formula, functional, remark, ΔH_rxn at 298 K [kJ/mol]
gas-phase abstraction reaction of SiCl(CH3)3 with CH3 to give Si(CH3)3 and CH3Cl, PBE0-D3(BJ)//ωB97X-D3(BJ), -, 133.3
protolytic elimination of C2H6 from Ga(C2H5)2F + HF to form Ga(C2H5)F2 in the gas phase, PBE0-D3(BJ)//ωB97X-D3(BJ), -, -102.6
protolytic elimination of HBr from WBr5 + HCOOH to form W(HCOO)Br4 in the gas phase, PBE0-D3(BJ)//ωB97X-D3(BJ) (ωB97X-V for some structures), the same calculation in ωB97M-V missed its lab check on transition metals' reaction enthalpies; strong spin-orbit coupling is left out, -3.7
the gas-phase ligand exchange WH2(CH3)4 + SiH4 → WH3(CH3)3 + SiH3CH3, PBE0-D3(BJ)//ωB97X-D3(BJ), not checked against measurements, -59.3